{"formula": "Ti2Nb4Ge3C3", "sg": "C2/c", "xc": "r2SCAN", "enthalpy of formation [eV per atom]": -0.69}
{"formula": "Sr2Mg5Ag5", "sg": "Pmmm", "xc": "r2SCAN", "elastic constant C44 [GPa]": 19.2, "elastic constant C55 [GPa]": 27.9, "elastic constant C66 [GPa]": 23.6}